Calculated properties

compound	space group	system	theory	remark	result
HgCd2S2Se	P3m1	(11-20) surface, 4.2 Å film	PBE+D4	-	surface energy γ 0.38 J m⁻²
InAl3P4	I-42m, tetragonal	In_Al⁰ (site 2 of 2), cell size N_atoms = 32	DFT-PBEsol	-	mean outward displacement of first-shell atoms from the defect site 0.135 Å; displacement d_max of the most displaced host atom 0.136 Å
Co2NiRhAg4Cu8	P4mm, tetragonal	-	DFT-PBEsol	-	formation energy per atom 0.23 eV/atom
InGaSSe	R3m	sheet, 4 layers	PBE+D3(BJ)	doubtful	E_vac − E_VBM 6.14 eV